DFT results

wurtzite GaN in P63mc, Pd on Ga's site, charge +1, spin 1, about C3v symmetry, nucleus: Ga with 4 N at 1.94 to 1.99 Å, 5.14 Å from the atom with the most spin by DD-PBE0 on HSE06 geometries -> C_Q(⁶⁹Ga) 10.0 MHz, ∫(ρ↑ − ρ↓) dV over the atom's Voronoi cell 0.000 electrons